{"compound": "CdZn3Se4", "space_group": "P-43m", "method": "r²SCAN", "average linear thermal expansivity at T = 300 K [ppm/K]": 7.5, "mean coefficient of linear thermal expansion from 300 to 1000 K [ppm/K]": 8.0, "fully quasi-harmonic thermal expansion coefficient at 300 K [ppm/K]": 7.8, "average Gruneisen parameter at 300 K": 0.84, "thermal pressure coefficient γV at 300 K [MPa/K]": 1.4, "zero-point volume expansion [% of volume]": 0.38}
{"compound": "orthorhombic NaYbSiO4", "space_group": "Pnma", "system": "at T = 300 K", "method": "r²SCAN", "lattice thermal conductivity [W/(m K)]": 5.4, "monoisotopic lattice thermal conductivity [W/(m K)]": 5.4, "lattice thermal conductivity of a polycrystal with 100 nm grains [W/(m K)]": 3.5, "lattice thermal diffusivity [mm²/s]": 2.3, "CV [MJ/(m³ K)]": 2.37, "heat-capacity-weighted anharmonic phonon linewidth as a percentage of frequency": 1.6}